{"compound": "K2TlPO4", "space_group": "Imm2", "method": "hybrid DFT (HSE06)", "formation enthalpy [eV atom⁻¹]": -2.01}
{"compound": "orthorhombic CaAs2 (calcium arsenide)", "space_group": "#62", "method": "r²SCAN+D3(BJ)+SOC", "remark": "doubtful: it includes the strain energy of another functional's geometry", "formation enthalpy [eV atom⁻¹]": -0.90}
{"compound": "orthorhombic KRbCo4Se4 (potassium rubidium cobalt selenide)", "space_group": "#65", "method": "DFT (PBEsol)", "formation enthalpy [eV atom⁻¹]": -0.49}
{"compound": "rhombohedral Zr2TaSe6 (zirconium tantalum selenide)", "space_group": "#148", "method": "r²SCAN+rVV10+SOC", "formation enthalpy [eV atom⁻¹]": -1.33}
{"compound": "Hf3Ni2Si4", "space_group": "C2/m", "method": "TM", "remark": "doubtful: it includes the strain energy of another functional's geometry", "formation enthalpy [eV atom⁻¹]": -0.90}
{"compound": "tetragonal Ge2Si5C", "space_group": "#82", "method": "DFT (PBEsol)", "formation enthalpy [eV atom⁻¹]": 0.08}
{"compound": "monoclinic SnMg2Ge2O8", "space_group": "#12", "method": "MACE-MPA-0+D3(BJ) (machine-learned potential)", "formation enthalpy [eV atom⁻¹]": -2.20}
{"compound": "cubic intermetallic Nb6RuPd", "space_group": "#200", "method": "RPA@r²SCAN", "remark": "doubtful: it includes the strain energy of another functional's geometry", "formation enthalpy [eV atom⁻¹]": -0.19}
{"compound": "WP2", "space_group": "C2/m", "method": "r²SCAN-L", "remark": "doubtful: it includes the strain energy of another functional's geometry", "formation enthalpy [eV atom⁻¹]": -0.32}
{"compound": "monoclinic ordered ZrS1.5Se0.5", "space_group": "#12", "system": "2D form, 1-layer", "method": "rVV10", "formation enthalpy [eV atom⁻¹]": -1.51}
{"compound": "tetragonal AgCuB2Se4", "space_group": "#82", "method": "DFT (r2SCAN)", "formation enthalpy [eV atom⁻¹]": -0.13}
{"compound": "monoclinic Li2CaBr4 (lithium calcium bromide)", "space_group": "#12", "method": "PET-MAD-S 1.6+D3(BJ) (machine-learned potential)", "formation enthalpy [eV atom⁻¹]": -2.15}
{"compound": "monoclinic In2Ag2SSe3", "space_group": "#5", "method": "hybrid DFT (HSE06)", "formation enthalpy [eV atom⁻¹]": -0.55}
{"compound": "monoclinic La6P5S", "space_group": "#12", "method": "DFT (PBEsol)", "formation enthalpy [eV atom⁻¹]": -1.72}
{"compound": "TaV2Ni", "space_group": "Ama2", "method": "DFT (PBEsol)", "formation enthalpy [eV atom⁻¹]": -0.11}
{"compound": "Rh4InSe8", "space_group": "F-43m", "method": "PET-OMAD-S (machine-learned potential)", "formation enthalpy [eV atom⁻¹]": -0.43}